Simulation summary

We ran PET-MAD-S 1.6+D3(BJ) (machine-learned potential) on W4S4TeSe3 (space group Cm) and found that its ΔEf is -0.73 eV/atom.
We ran hybrid DFT (HSE06) on the (010) surface plane of ScYGe2 (space group #26) (16.7 Å film) and found that its density of states within about 0.2 eV of the Fermi energy is 0.454 states/eV per atom.
We ran DFT (r2SCAN) on Al4Ba7Ge9 (space group #42) and found that its cell parameter a is 10.40 Å, its b is 25.77 Å and its unit-cell parameter c is 8.699 Å.
We ran DFT-PBEsol on the (110) surface plane of Ga4Mn5V (space group #123) (8.0 Å film) (remark: doubtful) and found that its surface energy is 1.83 J m-2.